Simulation summary

Crystal, Symmetry, Theory, Remark, Result
Pd6ZnIn, P4/mmm, r²SCAN, -, elastic stiffness C11 224 GPa; elastic stiffness C12 112 GPa; elastic stiffness C13 161 GPa; elastic stiffness C33 176 GPa; elastic stiffness C44 61.6 GPa; elastic stiffness C66 10.1 GPa
Dy(H2PO2)3, C2/m, HSE06, 4f levels left out, theoretical band gap 6.73 eV
C11H9AuCl3N, P-1, r²SCAN+rVV10, -, main component Vzz of the EFG tensor at N 1.64 ×10²¹ V/m²; ηQ(N) 0.91; magnitude of e²qQ/h at the N site 0.812 MHz; highest N NQR frequency 0.794 MHz
LaPtSb, P6_3mc, r²SCAN+rVV10, -, V/N 25.1 Å^3/atom